First-principles data

According to MACE-MPA-0 (machine-learned potential), Hf2Ti3N5 (R-3m) (-1.5% uniaxial strain along [0001]) has an average volume per atom of 10.4 Å³/atom.